According to a collision-limit estimate on r²SCAN-D4//PBE0-D3(BJ), the gas-phase reaction Sn(NMe2)(OiPr)3 → Sn(OiPr)3 + NMe2 (remark: not checked against measurements) has an upper bound on log10(k∞/s⁻¹) at 200 °C of -3.3, an upper bound on log10(k∞/s⁻¹) at 300 °C of 0.7 and an upper bound on log10(k∞/s⁻¹) at 400 °C of 3.5.